Calculated properties

transition-state theory on CCSD(T)//PBE0-D3(BJ) predicts that the gas-phase reaction Ti(NEtMe)(OMe)3 → Ti(NHMe)(OMe)3 + C2H4 (remark: not checked against measurements) has a log10 k∞ (s⁻¹) at 200 °C of -17.5, a log10 k∞ (s⁻¹) at 300 °C of -12.1 and a log10 k∞ (s⁻¹) at 400 °C of -8.3.
HSE06 band edges on the r2SCAN+rVV10 line-up gives a metal-ferroelectric-metal stack of (001)-oriented P4mm BaTiO3 and Cr(001) electrodes at zero bias (17 cation planes thick, ending in TiO2, bcc Cr strained to fit the film, abrupt single-domain model) (remark: this method missed its lab check; sensitive to spin; carriers spilled into the film in r2SCAN+rVV10, so barriers and fields reflect a pinned band edge, not the interface) an electron SBH at the interface on the tail side of the polarization vector of 0.94 eV, an n-type Schottky barrier with polarisation pointing towards the interface of 0.30 eV, a hole barrier height for polarization directed away from the interface of 2.38 eV and a φ_Bp at the interface where P points from the film into the electrode of 3.02 eV.
HSE06 predicts that LiNi2Si (Fm-3m) (remark: not checked against measurements; this method has a lower state, which isn't used) has a Fermi surface area (both spin channels included) of 48.2 Å⁻², a Fermi velocity averaged over the Fermi surface of 8.16 ×10⁵ m/s and a density of states at the Fermi level of 0.404 states/(eV atom).
rev-vdW-DF2 predicts that a layer of adsorbed CHC on aluminum-terminated RuAl (100) (1.07 nm² cell) (remark: not checked against measurements) has an integral formation energy per adsorbate at 0.9 nm⁻², CH4(g)/H2(g) references of 3.45 eV, an integral formation energy per adsorbate at 1.9 nm⁻², CH4(g)/H2(g) references of 3.44 eV, an integral formation energy per adsorbate at 3.7 nm⁻², CH4(g)/H2(g) references of 3.45 eV, an integral formation energy per adsorbate at 5.6 nm⁻², CH4(g)/H2(g) references of 3.49 eV, an integral formation energy per adsorbate at 7.4 nm⁻², CH4(g)/H2(g) references of 3.52 eV and an integral formation energy per adsorbate at 8.4 nm⁻², CH4(g)/H2(g) references of 3.58 eV.
PBEsol on r2SCAN geometries gives substitutional Ag on the Ru site in amorphous Ru50Ta50 (mean over sites) (remark: the same calculation in r2SCAN missed its lab check; a learned potential made the glass; only 1 site gave a value; sites were chosen for an easy hop of the host's atom) a difference in vacancy-mediated diffusion activation energy from Ru self-diffusion, taken as barrier difference less vacancy binding energy of -0.62 eV.
r2SCAN-D4//PBE0-D3(BJ) gives gaseous RhCl(PF3)2 (10 Pa in 100 Pa of N2) (remark: not checked against measurements) a log10 of the fraction of formula units in monomeric form at equilibrium at 100 °C of -8.5, a log10 of the fraction of formula units in monomeric form at equilibrium at 200 °C of -5.2, a log10 of the fraction of formula units in monomeric form at equilibrium at 300 °C of -3.1 and a log10 of the fraction of formula units in monomeric form at equilibrium at 400 °C of -1.6.
transition-state theory with Eckart tunneling on PW6B95-D3(BJ)//ωB97X-D3(BJ) gives the gas-phase oxidative addition Co(CO)3 + Si2H6 → Co(SiH3)2(CO)3 (remark: the same calculation in ωB97M-V missed its lab check on rates; overstated, as the saddle lies below the reactants; may be far slower at low pressure) a log10 of the bimolecular rate constant in cm³/(molecule·s) at 100 °C (high-pressure limit) of -11.4, a log10 of the bimolecular rate constant in cm³/(molecule·s) at 200 °C (high-pressure limit) of -12.0, a log10 of the bimolecular rate constant in cm³/(molecule·s) at 300 °C (high-pressure limit) of -12.3 and a log10 of the bimolecular rate constant in cm³/(molecule·s) at 400 °C (high-pressure limit) of -12.5.
HSE06 ΔSCF on r2SCAN+rVV10 geometries predicts that a surface Zn atom (bonded to 3 O, and to O of the adsorbate; 1.6 Å below the adsorbate-free surface's top heavy atom) beside intact adsorbed Si(OEt)4 on bare a-InGaZnO4 (coverage 0.86 per nm²) (remark: its lab check passed, but had no case like this; one small patch, and a learned potential made the glass; at best metastable, as a reacted form is lower) has a binding energy offset of the zinc 2p3/2 photoemission peak from the substrate's own peak of 0.18 eV.
r2SCAN on HSE06 geometries predicts that an aluminum–nitrogen divacancy in AlN (aluminium nitride) (charge +1, spin 1/2, about C1 symmetry, nucleus: N with 3 Al at 1.86 to 1.88 Å, with the most spin) has a ¹⁴N quadrupole coupling constant e²qQ/h of 5.04 MHz and an atomic spin population (Voronoi partitioning) of 0.758 electrons.
r2SCAN+rVV10 gives the reaction [C8H17O3P]H* + RuO4 → [C8H17O3P]ORuO2(OH)* at a full inhibitor layer of octylphosphonic acid (bound by OctPO3H2 + OH* → PC8H18O3* + H2O; 4.1 per nm²), less one molecule per cell, on amorphous SiO2 with 4.1 OH per 100 Å² of surface (1.45 nm² cell) (remark: not checked against measurements; an unconfirmed saddle; one patch of a glass that a learned potential made; the reference layer relaxed to a lower form; the slab has a lower form) an E_TS relative to the separated reactants of 0.73 eV and a surface reaction barrier starting from the adsorbed state of 1.33 eV.
DD-r2SCAN predicts that In on the As site in CuAu-I ordered In0.5Ga0.5As (P-4m2) (net spin 1 μB at charge +1 and 0 μB at charge 0) (remark: such values missed their lab check) has a vertical PL energy, conduction band electron captured by the defect at q = +1 of 0.22 eV, a vertical photoionisation energy for electron release from charge state 0 of 0.61 eV and a vertical photoionization energy for hole emission from charge state +1 of 0.43 eV.
r2SCAN+rVV10 gives wurtzite Al0.75Sc0.25N with compensating vacancies on 2.08% of the cation sites and compensating vacancies on 2.08% of the N sites (stress-free, one quasi-random Al35Sc12N47 cell) an effective coordination of Al atoms of 3.9, a mean Al bond length of 1.895 Å, an effective coordination of Sc atoms of 4.0, a mean Sc bond length of 2.081 Å, an effective coordination of N atoms of 3.7 and a mean N bond length of 1.924 Å.
PBE0-D3(BJ) gives gaseous Fe(C6H6)(cod) (cod: 1,5-cyclooctadiene) a dipole moment of the molecule, μ of 1.51 D, a HOMO eigenvalue of -5.18 eV, a calculated HOMO/LUMO gap, ΔE_H-L of 4.92 eV, a vibrational zero-point energy of 752.2 kJ mol⁻¹, an absolute entropy at 298 K (standard state) of 446 J/(mol K) and a harmonic wavenumber of the strongest infrared band of 2995 cm^-1.
r2SCAN+SOC + Boltzmann transport with a constant mean free path gives filled skutterudite BaRu4Sb12 (r2SCAN structure) (remark: the same calculation in r2SCAN missed its lab check; the mean Hall coefficient's sign depends on the scattering that is assumed) a Hall carrier concentration n_H at 295 K (from the magnitude of the mean R_H) of 3.16 ×10²² cm⁻³ and a μ_H(295 K) per nm of mean free path of 0.313 cm²/Vs.
GGA-PBEsol predicts that the Si adatom on the Si termination of C49-HfSi2(021) (ideal cut) (remark: the same calculation in r2SCAN missed its lab check on pure metals' adatoms; a lower path may exist; another, rearranged cut of this plane is lower; this ideal face wouldn't be stable in equilibrium) has an activation energy for migration across [100] of 1.34 eV.
DD-PBE0 + transition-state theory with r2SCAN prefactors gives an O vacancy in amorphous In-Ga-Zn oxide (In:Ga:Zn = 4:1:1) (mean over samples) (remark: a learned potential made the glass; not checked against measurements) a log10 defect diffusivity (cm²/s), 100 °C, E_F at conduction band minimum, trapping at q = 0 of -19.8, a log10 defect diffusivity (cm²/s), 200 °C, E_F at conduction band minimum, trapping at q = 0 of -15.8, a log10 defect diffusivity (cm²/s), 300 °C, E_F at conduction band minimum, trapping at q = 0 of -13.3 and a log10 defect diffusivity (cm²/s), 400 °C, E_F at conduction band minimum, trapping at q = 0 of -11.5.